Computed values

1. α-Al2O3 (R-3c), Cl replacing O next to an O vacancy, 0 charge state, S = 1/2, symmetry close to C1: HSE06 hybrid DFT summed spin population Σρ(Al) 0.70 electrons, summed spin population Σρ(Cl) 0.02 electrons, summed spin population Σρ(O) 0.28 electrons